Computed values

According to PBEsol, monoclinic Pt<sub>2</sub>Ni<sub>6</sub>GeSi<sub>3</sub> in Pm, #6 has a formation energy of -0.54 eV/atom.
At the RPBE level, Mn5Si3-type pentatantalum trisilicide (remark: doubtful: it includes the strain energy of another functional's geometry) shows a formation energy of -0.49 eV/atom. In experiments on Ta5Si3 (I4/mcm), the formation enthalpy is -76 kcal/mol (298 K).
At the PBE+rVV10L level, SnPtTe4 in P3m1 shows a formation energy of -0.25 eV/atom.
According to PBE+D3(BJ), trigonal Ag<sub>2</sub>Ga<sub>2</sub>Se<sub>3</sub>Te in P3m1, #156 has a formation energy of 0.01 eV/atom.